Computed values

optB86b-vdW gives Nb substituting for Ge (site 2 of 2) in Ge (P43212) (1 in 24) (remark: doubtful: it includes the strain energy of another functional's geometry) an energy of substitution of 1.43 eV. r2SCAN meta-GGA predicts that an In-on-Ge substitution (In_Ge) in GeO5Sr3 (I4/mcm) (1 in 4) has an energy of substitution of 3.86 eV. PET-MAD-S 1.6 (machine-learned potential) gives a Rh-on-In substitution (Rh_In) (site 2 of 2) in In3Te4 (R-3m) (1 in 12) (remark: doubtful: it includes the strain energy of another functional's geometry) an energy of substitution of 0.37 eV. DFT (PBEsol) predicts that a Bi-on-Ge substitution (Bi_Ge) (site 1 of 5) in CGe5Si3Sn3 (Cm) (1 in 15) has an energy of substitution of 1.26 eV. DFT (PBEsol) gives a P-on-O substitution (P_O) in CoO2Pt delafossite (1 in 14) an energy of substitution of 3.00 eV. DFT (PBEsol) predicts that Pb substituting for Sn (site 5 of 5) in Sn5Ge8C (Cm) (1 in 15) has an energy of substitution of 0.66 eV. SOGGA predicts that a Te-on-S substitution (Te_S) in tavorite FFeLiO4S (P-1) (1 in 4) (remark: doubtful: it includes the strain energy of another functional's geometry) has an energy of substitution of 1.66 eV. r2SCAN+D3(BJ)-ATM predicts that Sb substituting for S (site 2 of 5) in Sn2Pt2S5Se3 (Pm) (1 in 10) has an energy of substitution of 1.72 eV.